First-principles data

Task: estimate the HSE06 result for Y2O2Te (#164).
Answer: calculated band gap 1.50 eV

Q: What does r²SCAN+rVV10 give for RbNa2Bi (#225)?
A: The calculated band gap is 0.59 eV.